RuCu3Ni2 [P3m1, No. 156] by PET-OMat-S (machine-learned potential) (remark: without LO-TO splitting) -> highest phonon wavenumber at q = 0 (without LO–TO splitting) 272 cm-1
CdY2Ag [P4/mmm, No. 123] by WC (remark: without LO-TO splitting) -> highest phonon wavenumber at q = 0 (without LO–TO splitting) 150 cm-1